Calculated properties

monoclinic HfO₂(1̄11) ALD starting surface with 2.3 terminal hydroxyls and 2.3 bridging hydroxyls (OH) per nm², reaction O-H* + MoOCl4 → O-MoOCl3* + HCl (first ligand exchange), 1.31 nm² slab cell / ωB97M-V//r²SCAN+rVV10 (remark: not checked against measurements; a surface atom is also pulled from its site) / reaction energy at the most stable site found, from separated reactants to separated products -2.09 eV
cyclo[CCCH₂CH₂CCCH₂CH₂]* → cyclo[CCCH₂CH₂CCCH₂CH]* + H* on Ir(100) / rev-vdW-DF2 (remark: not checked against measurements) / ΔE_rxn (species adsorbed separately) -0.18 eV
otherwise adsorbate-free Ge(001)-(2×1), reaction PHC(CH3)3* → PC(CH3)3* + H* (decomposition of an adsorbed fragment; the group's H moves to a surface Ge atom that is three or more bonds from its site, and its P atom bonds to a surface Ge atom that is two bonds from its site) at the two atoms of one dimer (Ge-PHC(CH3)3 and Ge-H), 2.56 nm² slab cell / r²SCAN+rVV10 (remark: not checked against measurements) / reaction energy (negative = exothermic) 0.21 eV / energy of reaction to the product, lowest-energy site found 0.08 eV
the reaction Si3H8* → SiH3SiH2* + SiH3* on Co/Si-terminated CoSi(100) precovered with 1.9 (EtCp) per nm², 1.56 nm² cell / r²SCAN+rVV10//rev-vdW-DF2 (remark: not checked against measurements; it may split as it lands; the slab's lower magnetic state isn't used) / ΔE_rxn (species adsorbed separately) -1.12 eV
formation of MoN(PF₃)* and PF₃* from MoN(PF₃)₂* on the Mo/N-terminated (001) facet of β-phase Mo₂N / RPBE//rev-vdW-DF2 (remark: this method puts whole depositions too far uphill; a ligand is bound by another atom than usual) / ΔE_rxn (species adsorbed separately) -0.04 eV
amorphous Ta2O5, reaction Ta-O + HCl → Ta-Cl + H-O of one molecule with one Ta-O bond, at one 1.92 Å bond picked for a low product, with the attacked Ta bonded to 5 O, and the leaving O to 2 Ta at an angle of 132° to the bond / PBE0-D3(BJ) on r²SCAN+rVV10 geometries (remark: the same calculation in r2SCAN+rVV10 missed its lab check on reaction energies; a learned potential made the glass; other bonds change too; the search is unsure in glasses with a metal; the molecule splits at another bond first; the attacked bond doesn't fully break) / net reaction energy E_rxn (reference: molecule in vacuum and empty glass matrix, negative values favorable) -1.07 eV
bare Si₀.₅Ge₀.₅(100) with buckled dimers (p(2×2)), etch step (*Ge)(*GeCl)(*Si)SiCl → the surface without it + SiCl2(g) (SiCl2 leaving, with its neighbour's Cl; once the site has reacted with 1 Cl2), periodic slab with a lateral area of 1.22 nm² / HSE06-D3(BJ)//r²SCAN+rVV10 (remark: r2SCAN+rVV10 missed its lab check on desorption; for the first to leave a perfect terrace; one random arrangement of the alloy) / reaction energy for infinitely separated products 4.62 eV
the reaction Rh(CH2CHCH2)(CO)* → Rh(CH2CHCH2)* + CO* on Si-terminated MnP-type RhSi(011) (axes b < a < c) precovered with 15.2 Si per nm², 1.58 nm² cell / rev-vdW-DF2 (remark: this method puts whole depositions too far uphill; the surface itself rearranges) / ΔE_rxn (species adsorbed separately) -0.06 eV
reaction CoH(tmeda)Cl* + H* → Co(tmeda)Cl* + H2* on Co(0001), tmeda: tetramethylethylenediamine / RPBE//rev-vdW-DF2 (remark: this method puts whole depositions too far uphill; a pose with a barely broken bond is lower) / ΔE_rxn (species adsorbed separately) 0.95 eV
Ni(111) with 1.2 F/nm² on the terrace, etch step *Ni + *F → NiF(g) (the Ni is an adatom, and takes F from the terrace), lateral cell area of 0.83 nm² / rev-vdW-DF2//r²SCAN+rVV10 (remark: not checked against measurements) / ΔE_rxn before desorption of the products -0.16 eV
bond scission of adsorbed CHCO that gives CHC* and O* on rhodium (100) / RPBE//rev-vdW-DF2 (remark: not checked against measurements) / ΔE_rxn (species adsorbed separately) 0.15 eV
reaction N2* → 2 N* on Al-terminated D023-ZrAl3(110) / rev-vdW-DF2 (remark: not checked against measurements) / ΔE_rxn (species adsorbed separately) -2.05 eV